Calculated properties

When an O atom (bonded to 1 In and 2 Ga at 1.84 to 2.13 Å) in amorphous InGaZnO₄ cooled from the melt at 270 K/ps (defect-free, melt-quenched sample 3) is calculated with HSE06 on r²SCAN geometries (remark: such values missed their lab check; a learned potential made the glass), the ¹⁷O quadrupolar coupling constant C_Q is 6.06 MHz.